First-principles data

crystal	space group	case	functional	min. optical phonon freq. at Γ (imag. as negative) [cm^-1]
Os6AlSi	P4/mmm	on the lattice of Ni6AlSi	HSE	-90.99
ReAgF6	R-3, No. 148	-	GGA-PBEsol	67.55